DFT results

Within r²SCAN+rVV10 with HSE06 band edges + a hydrogenic model with r²SCAN's band mass, Y on Sn's site in α-SnO (P4/nmm) (with chemical potentials relative to the elements of 0 eV for Y and 0 eV for Sn) (remark: an unsure finite-size correction; not checked against measurements) is found to have a ΔEf(q = 0) with the Fermi energy at the VBM of -3.81 eV.
the gas-phase reaction MoO2Br2 + Si(NH2)(OSiH3)3 → MoO2(NH2)Br + SiBr(OSiH3)3 (second reactant: a molecular model of an amino group on oxide; surface modeled: silicon oxynitride) was studied in PW6B95-D3(BJ)//ωB97X-D3(BJ) (remark: not checked against measurements; the saddle lies below the separated products; another of the model's groups binds in the highest saddle, which may lie too low), where its H(TS) − H(separated reactants) at 298 K on the singlet (S = 0) surface equals 9.9 kJ/mol.
gaseous SiEt(OMe)2 (name: ethyldimethoxosilicon) was studied in ωB97X-D3(BJ), where its E_ZPE equals 4.126 eV.
Within transition-state theory on rev-vdW-DF2//r²SCAN+rVV10, the reaction C4H10O3P* + H2O → BuPO3H2 + OH* at a full inhibitor layer of butylphosphonic acid (bound by BuPO3H2 → PC4H10O3* + ½ H2; 5.7 per nm²) on bare Ru(0001) (1.57 nm² cell, gas at 10 Pa) (remark: r2SCAN+rVV10 missed its lab check on layers' densities and losses; a higher saddle may lie on the way; a lower path may exist; includes a rearrangement of the surface; other bonds change too) is found to have a common logarithm of the net per-site reaction rate in s⁻¹ at 150 °C, competition from other reactions ignored of -14.2, a common logarithm of the net per-site reaction rate in s⁻¹ at 250 °C, competition from other reactions ignored of -11.5, a common logarithm of the net per-site reaction rate in s⁻¹ at 350 °C, competition from other reactions ignored of -9.6 and a common logarithm of the net per-site reaction rate in s⁻¹ at 450 °C, competition from other reactions ignored of -8.2.
Within ωB97M-V//ωB97X-D3(BJ), gaseous SiFBr2 (name: dibromofluorosilyl radical) is found to have a positive-ion energy change on relaxing from the neutral's geometry of -1.25 eV and a negative-ion energy change on relaxing from the neutral's geometry of -0.97 eV.
Substitutional C on the O site next to a vacancy on the O sublattice in baddeleyite-type hafnium oxide (charge -1, spin 1/2, on the O site with 4 Hf at a mean 2.20 Å and the O site with 3 Hf at a mean 2.08 Å, about C1 symmetry, nucleus: Hf with 6 O at 2.09 to 2.29 Å and 1 C at 2.17 Å, 6.12 Å from the atom with the most spin) was studied in DD-PBE0 on HSE06 geometries (remark: hardly checked against measurements for such a metal; the orbital term is left out, and may be large; the isotropic part lacks core polarization), where its isotropic hyperfine coupling constant of ¹⁷⁷Hf equals 28.6 MHz and its b(¹⁷⁷Hf) in A∥ = a + 2b equals 1.37 MHz.
Within ωB97M-V//ωB97X-D3(BJ), gaseous InH(OMe) (name: hydrido(methoxo)indium) (remark: not checked against measurements) is found to have a vertical ionization potential of 7.95 eV, an adiabatic IP of 6.97 eV, a VEA of 1.37 eV, an adiabatic EA of 1.85 eV and a vertical detachment energy (VDE) of the anion of 2.17 eV.
the reaction H2* → 2 H* on Al-terminated θ-CuAl2(001) precovered with 8.2 CH3 per nm² (slab area 1.46 × 10⁻¹⁴ cm² per cell) was studied in rev-vdW-DF2 (remark: the surface itself rearranges), where its stretched H–H distance of the dissociating bond in the transition state equals 1.00 angstrom, its absolute value of the transition-state imaginary frequency, frozen slab equals 393 cm⁻¹, its net QTAIM charge on the adsorbate in the transition state equals -0.67 e and its ZPVE correction to the forward barrier height equals -0.05 eV.
A Ga atom (with a share of the trapped electrons; neighbours O at 1.88, 1.92 and 1.99 Å; nearest metal Zn at 2.55 Å; 1.58 Å from the defect) at an O vacancy holding one H (charge -1; as H on metal; the missing O was bonded to 1 Ga and 2 Zn; nearest metals Zn at 1.6 Å, Ga at 1.6 Å, Zn at 2.2 Å, Zn at 2.6 Å and In at 3.3 Å) in In-Ga-Zn oxide (amorphous, 2:1:1 metal atomic ratio) was studied in r2SCAN meta-GGA (remark: not checked against measurements; a learned potential made the glass; the structure isn't a minimum in HSE06; it may ionize in a larger cell; metals trap two of the electrons, and in HSE06 such forms are almost never as stable as charge +1; without the cell's charged background, about 0.2 eV higher per unit of positive charge; with the core hole its sign may differ), where its ΔEB(Ga 1s, initial state) with respect to the pristine-film Ga average equals -0.09 eV and its initial-state chemical shift of the Ga 1s XPS binding energy from the same atom's defect-free value equals -0.04 eV.
Within ωB97M-V/SMD//B3LYP-D4, the aqueous cleavage of the Si-O bond of Si(OSiH3)2(SiH3)-OSiH3 (a cluster model of silicon's native oxide) by water (helped by H3PO4) (3 further explicit waters, etchant at 1 mol/L, an alternative to the lowest path found, associative path) (remark: this method missed its lab check) is found to have an activation free energy at 25 °C (largest rise from the reactants or any earlier minimum) of 97.9 kJ/mol.
the transition state in the aqueous cleavage of the Ge-H bond of GeH3-H by HF (3 further explicit waters, etchant at 1 mol/L, direct path with no adduct; at this point: Ge-F forms, Ge-H breaks and 4 H transfers) was studied in B3LYP-D4/C-PCM, where its length of the Ge–H bond to the leaving group equals 1.794 angstrom, its absolute value of the imaginary frequency equals 1112 cm⁻¹, its Ge···F distance for the bond being formed equals 2.028 angstrom and its attack angle relative to the bond to the leaving group equals 176 degrees.
Within r²SCAN+rVV10, one Fe atom on free-standing monolayer 1T-ZrS2 with two S vacancies, one in each face and as close as they can be (where it lands) is found to have a Bader partial charge of iron of -0.23 e, a minimum Fe–S distance of 2.23 angstrom and a minimum Fe–Zr distance of 2.69 angstrom.
An In atom (bonded to 6 O; 3.56 Å from the defect) at an O vacancy (charge +2; the missing O was bonded to 3 In and 1 Ga; nearest metals Ga at 2.2 Å, In at 2.3 Å, In at 2.4 Å, In at 2.5 Å and Zn at 3.2 Å) in In-Ga-Zn oxide (amorphous, 3:1:2 metal atomic ratio) was studied in r2SCAN meta-GGA (remark: not checked against measurements; a learned potential made the glass; without the cell's charged background, about 0.2 eV higher per unit of positive charge; with the core hole its sign may differ), where its ΔEB(In 1s, initial state) with respect to the pristine-film In average equals -0.25 eV and its initial-state chemical shift of the In 1s XPS binding energy from the same atom's defect-free value equals 0.17 eV.
CH3NH2* → CH2NH2* + H* on the Si-terminated NiSi2(111) surface was studied in rev-vdW-DF2, where its d(C–H) at the transition state for the bond being cleaved equals 2.49 angstrom, its absolute value of the transition-state imaginary frequency, frozen slab equals 152 cm⁻¹, its net QTAIM charge on the adsorbate in the transition state equals -0.23 e and its ZPVE correction to the forward barrier height equals -0.20 eV.
Within r²SCAN+rVV10, monoclinic (P21/c) ZrO2 with Y on 6.25% of the cation sites and compensating vacancies on 1.56% of the O sites (clamped to the polar phase's (001) plane at -1% biaxial strain, in its own lowest orientation, one quasi-random Zr30Y2O63 cell) (remark: not checked against measurements) is found to have an energy relative to the polar orthorhombic Pca2_1 film of -13.3 meV per formula unit.
Within r²SCAN-D4//ωB97X-D3(BJ), the gas-phase dissociative electron attachment e⁻ + AlMe(OH2) → Al(OH2)⁻ (rearranged) + CH3 (remark: not checked against measurements) is found to have a thermodynamic threshold energy at 0 K of -0.06 eV.
A C atom (bonded to H, O and C) of gaseous acetaldehyde (MeCHO) (isolated molecular species) was studied in RPBE ΔSCF on r²SCAN+rVV10 geometries, where its C 1s photoelectron peak position on a vacuum-referenced binding-energy scale calibrated with one experimental line equals 293.87 eV and its C 1s core-level shift with respect to C bound to 4 H atoms in gaseous CH4 equals 3.03 eV.
The reaction [C2H3O2]* + MoF6 → F* + [C2H3O2]MoF5* at a full inhibitor layer of acetic acid (bound by AcOH → C2H3O2* + ½ H2; 5.6 per nm²), less one molecule per cell, on pristine (100) surface of TiN (1.78 nm² of surface per supercell) was studied in r²SCAN+rVV10, where its Mo–O distance between the reacting atoms in the transition state equals 2.35 angstrom, its F–Ti distance between the reacting atoms in the transition state equals 1.78 angstrom and its Mo–F distance between the reacting atoms in the transition state equals 2.99 angstrom.
The reaction MoO2Cl2 → MoO2Cl* + Cl* at a full inhibitor layer of N,N-dimethylaniline (bound by PhNMe2 → C8H10N* + ½ H2; 2.0 per nm²) on clean (110) facet of Mo (in-plane cell area 1.54 nm², pressure of the gas 10 Pa) was studied in transition-state theory on r²SCAN+rVV10 (remark: not checked against measurements; a higher saddle may lie on the way; from a constrained structure, not a true saddle; with estimated vibrations), where its base-10 logarithm of the Arrhenius A factor for reaction from the adsorbed precursor state in s⁻¹ at 400 °C equals 13.2 and its decadic logarithm of the rate coefficient in s⁻¹ for reaction out of the adsorbed state at 400 °C equals 3.6.
the product complex of the gas-phase ligand exchange MoOCl3 + AlI3 → MoOCl2I + AlClI2 (doublet) was studied in ωB97X-D3(BJ), where its Mo-Cl bond length (bond that breaks during the reaction) equals 4.34 angstrom, its Mayer bond order of the reaction's scissile Mo–Cl bond equals 0.00, its Al-I bond length (bond that breaks during the reaction) equals 5.58 angstrom, its Mayer bond order of the reaction's scissile Al–I bond equals 0.00, its Mo–I distance (bond formed in the reaction) equals 2.60 angstrom and its Mo-I Mayer bond order (bond formed by the reaction) equals 1.17.
polar orthorhombic HfO2 whose cation sites are 12.5% La and 6.25% Ti, with 3.12% of the O sites vacant to compensate (fully relaxed Hf26La4Ti2O62 supercell, one special quasi-random structure) was studied in DFT (PBEsol) (remark: not checked against measurements; the polar phase is strongly distorted; uncertain, as one strain is very soft), where its bulk modulus (Voigt–Reuss–Hill average) equals 166 GPa and its polycrystalline shear modulus in the Hill approximation equals 62 GPa.
Within r²SCAN+rVV10, single Ni atom on free-standing monolayer 1H-WS2 with a single W vacancy (remark: this method missed its lab check) is found to have an E_ads at the most favorable site, referenced to the isolated atom, positive for binding of 7.25 eV, a transition-state energy relative to the isolated atom, for passage through the sheet of -7.15 eV, a most favorable site energy measured from bulk nickel of -2.40 eV, a saddle-point energy for Ni permeation through the sheet, relative to bulk Ni of -2.31 eV, a lowest-energy-site energy with respect to an adatom on the pristine monolayer of -4.25 eV and a ΔETS for passing through the sheet (ref. adatom on pristine sheet) of -4.16 eV.
V_Si-mediated Bi_Si diffusion in 4H-silicon carbide (path: the lowest for long-range travel within one plane, charge -2) was studied in r2SCAN meta-GGA (remark: a rival form or path lies close; the supercell may bias an open shell's anisotropy; not checked against measurements), where its migration barrier at a hydrostatic volumetric strain of -1.5% equals 3.311 eV, its migration barrier at a hydrostatic volumetric strain of +1.5% equals 2.992 eV, its activation energy for migration under -2% biaxial strain in the (001) plane equals 3.032 eV, its activation energy for migration under +2% biaxial strain in the (001) plane equals 3.278 eV, its migration energy at -1% strain under uniaxial stress along [100], most favorable orientation equals 2.992 eV and its migration energy at +1% strain under uniaxial stress along [100], most favorable orientation equals 3.109 eV.
Within transition-state theory on rev-vdW-DF2//r²SCAN+rVV10, the reaction O-H* + Si2Cl6 → O-Si(SiCl3)Cl2* + HCl (first ligand exchange; SiCl3 = trichlorosilyl) on OH-terminated α-cristobalite SiO2(101), 4.9 single SiOH/nm² (slab model with a 1.63 nm² lateral cell) (remark: r2SCAN+rVV10 missed its lab check on barriers) is found to have a base-10 logarithm of the rate constant (s⁻¹) at 300 °C, with the adsorbed state as the initial state of 5.8 and a base-10 logarithm of the rate constant (s⁻¹) at 400 °C, with the adsorbed state as the initial state of 6.7.
A Ga atom (with a share of the trapped electrons; neighbours O at 1.91, 1.95 and 2.01 Å; nearest metal Ga at 2.45 Å; 1.63 Å from the defect) at an O vacancy holding one H (charge -1; as H on metal; the missing O was bonded to 3 Ga; nearest metals Ga at 1.1 Å, Ga at 1.6 Å, Ga at 2.5 Å, Ga at 3.1 Å and Ga at 3.4 Å) in amorphous Ga2O3 (a-Ga2O3) was studied in r2SCAN meta-GGA (remark: not checked against measurements; a learned potential made the glass; metals trap two of the electrons, and in HSE06 such forms are almost never as stable as charge +1; without the cell's charged background, about 0.2 eV higher per unit of positive charge; with the core hole its sign may differ), where its ΔEB(Ga 1s, initial state) with respect to the pristine-film Ga average equals 0.36 eV and its initial-state chemical shift of the Ga 1s XPS binding energy from the same atom's defect-free value equals -0.06 eV.
Within optB88-vdW//rev-vdW-DF2, the reaction RhCp(CO)2(g) + 2 Al(CH3)2Cl(g) → RhAl(s) + Al(CH3)Cl2(g) + CpH(g) + 3/2 C2H2(g) + 2 CO(g) + 5/2 H2(g) (remark: this method missed its lab check, putting depositions too far uphill) is found to have an electronic contribution to the reaction energy of 4.12 eV, a Gibbs free energy change at 200 °C for gaseous reactants and products each at 1 bar of 0.66 eV, a Gibbs free energy change at 300 °C for gaseous reactants and products each at 1 bar of 0.07 eV and a Gibbs free energy change at 400 °C for gaseous reactants and products each at 1 bar of -0.52 eV.
copper adatom on free-standing monolayer hexagonal BN was studied in rev-vdW-DF2, where its ground-state charge for electron chemical potential at midgap equals 0.00 e.
Within r2SCAN meta-GGA, off-center substitutional Cl at the Al site in cubic AlSc (No. 221) (remark: not checked against measurements) is found to have a formation energy relative to the most stable Cl site in the extreme Sc-rich limit, where a native defect has zero formation energy of 0.00 eV, a formation energy relative to the most stable Cl site in the extreme Al-rich limit, where a native defect has zero formation energy of 0.03 eV and a ΔEf relative to the most stable Cl site (midpoint chemical potentials) of 0.00 eV.
hydrogen interstitial (H_i) in amorphous In-Zn oxide with In:Zn = 1:5 (EF − E_CBM = 0, Δμ = 0 with respect to ½H2) was studied in DD-PBE0 (remark: a learned potential made the glass; not checked against measurements), where its sample-to-sample standard deviation of E_form at the most favourable site, charge state +1 equals 0.11 eV and its standard deviation across samples of the formation energy at the most stable site in charge state -1 (hydride only for charge -1) equals 0.31 eV.
Within HSE06 + Boltzmann transport with a constant relaxation time, rhombohedral B13C2 (r2SCAN-relaxed structure) (remark: the same calculation in r2SCAN missed its lab check on Hall coefficients for a constant mean free path) is found to have an ordinary low-field Hall coefficient RH for B ∥ a at 295 K (negative for electrons) of 1.12 ×10⁻¹⁰ m³/C, a low-field ordinary Hall coefficient RH at 295 K for B ∥ c of 0.410 ×10⁻¹⁰ m³/C and a direction-averaged ordinary low-field Hall coefficient RH at 295 K (negative for electrons) of 0.885 ×10⁻¹⁰ m³/C.
Within HSE06-D3(BJ)//r²SCAN+rVV10, the reaction Si3H8(g) → Si2H5* + SiH3* (dissociative adsorption) at two neighbouring atoms of a step's edge (bare Si and bare Si) on otherwise H-saturated Si(001)(2×1) containing SB steps without rebonding (slab model with a 4.73 nm² lateral cell) (remark: r2SCAN+rVV10 missed its lab check on barriers; a spin crossing wasn't calculated) is found to have a ΔE‡ (from the adsorbed state) of 0.62 eV, a transition-state energy relative to the separated reactants of -0.13 eV, a reverse barrier of 2.68 eV and an overall activation energy, largest rise from any state to a later one of 0.62 eV.
Within HSE06 at r²SCAN's lattice, substitutional C on the Si site in beta-silicon nitride (charge 0, Cs symmetry, local vibrational mode: the 3rd highest of 3, in a phonon gap) (remark: its lab check passed, but had no case like this; may lie within the host's longitudinal optical band) is found to have an ω_harm of 801 cm⁻¹.